DFT results

SiMe2Cl2 adsorbed on hydroxylated α-Al2O3(0001), with 15.3 bridging OH per nm², adsorbed without dissociation, 0.73/nm² by RPBE-D3//r2SCAN+rVV10 (remark: not checked against measurements) -> E$_{slab}$+ads − E$_{slab}$ − E$_{ads}$,free -0.60 eV
AlCl3 on Si(111) terminated by one H atom per surface Si atom, adsorbed without dissociation, 0.87/nm² by CCSD(T)-corrected RPA+rSE//r2SCAN+rVV10 (remark: not checked against measurements; counts from the monomer, though the vapour can be largely dimers) -> E$_{slab}$+ads − E$_{slab}$ − E$_{ads}$,free -0.60 eV
RuCp2 adsorbed on Ge(100)-(2×1), with one OH and one H on each dimer, and every OH on the same side of the row, adsorbed without dissociation, 0.78/nm² by r2SCAN+rVV10 (remark: not checked against measurements) -> E$_{slab}$+ads − E$_{slab}$ − E$_{ads}$,free -0.70 eV
MoF$_6$ on F/Mo(110) at an F precoverage of 10.7 atoms/nm², 1.12 nm² surface supercell by rev-vdW-DF2 (remark: this method missed its lab check on clean surfaces; the layer rearranges into a higher form than its reference, and a lower one may exist; the layer has a lower arrangement that the search missed) -> chemisorption or physisorption energy (negative if bound) -1.70 eV, adsorption energy relative to that on the clean surface (positive = destabilized) 0.90 eV
HfCp(NMe2)3 adsorbed on hydroxylated monoclinic HfO2(-111), with 2.3 terminal OH and 2.3 bridging OH per nm², adsorbed without dissociation, 0.76/nm² by ωB97M-V//r2SCAN+rVV10 (remark: not checked against measurements) -> E$_{slab}$+ads − E$_{slab}$ − E$_{ads}$,free -1.54 eV
WOCl$_4$ on a distorted clean cubic TaN(100) surface, adsorbed without dissociation, 0.65/nm² by r2SCAN+rVV10 (remark: this method missed its lab check; partly dissociated, with a bond stretched by over 18%; distant slab atoms move, so it may depend on the cell's size; the thin slab distorts; the surface is metastable, as it has a lower form) -> E$_{slab}$+ads − E$_{slab}$ − E$_{ads}$,free -6.68 eV
SiCl4 adsorbed on hydroxylated anatase TiO2(001), with 4.7 terminal OH per nm², coverage 0.78 per nm², intact by HSE06-D3//r2SCAN+rVV10 (remark: not checked against measurements; the real surface's reconstruction is left out) -> E$_{slab}$+ads − E$_{slab}$ − E$_{ads}$,free -0.85 eV
SiHI$_3$/NiSi(111) with mixed Ni/Si termination by r2SCAN+rVV10//rev-vdW-DF2 (remark: the same calculation in rev-vdW-DF2 missed its lab check) -> chemisorption or physisorption energy (negative if bound) -0.82 eV, E$_{form}$ (ref. HI(g), SiH$_4$(g), H$_2$(g)) -2.92 eV
CO adsorbed on Ir(111) precovered with 3.9 CO per nm², 1.03 nm² cell by r2SCAN+rVV10//rev-vdW-DF2 (remark: the same calculation in rev-vdW-DF2 missed its lab check on clean surfaces) -> chemisorption or physisorption energy (negative if bound) -2.18 eV, adsorption energy relative to that on the clean surface (positive = destabilized) 0.25 eV
Al(CH3CH(CH2)CH3)F2 adsorbed on Al/Ni-terminated NiAl(110) by r2SCAN+rVV10//rev-vdW-DF2 (remark: the same calculation in rev-vdW-DF2 missed its lab check) -> chemisorption or physisorption energy (negative if bound) -2.19 eV, E$_f$ (vs. Al(s), CH$_4$(g), HF(g), H$_2$(g)) -2.03 eV
SiH$_3$(NiPr$_2$) on β-Si$_3$N$_4$(0001) (6.0 F/nm², 6.0 NH/nm²), adsorbed without dissociation, 0.67/nm² by RPBE-D3//r2SCAN+rVV10 (remark: not checked against measurements) -> E$_{slab}$+ads − E$_{slab}$ − E$_{ads}$,free -0.53 eV
thiophene adsorbed on amorphous SiO2 with 4.1 OH per nm², adsorbed without dissociation, 0.69/nm² by r2SCAN+rVV10 (remark: this method missed its lab check; one small patch, and a learned potential made the glass; the surface is metastable, as it has a lower form) -> E$_{slab}$+ads − E$_{slab}$ − E$_{ads}$,free -0.64 eV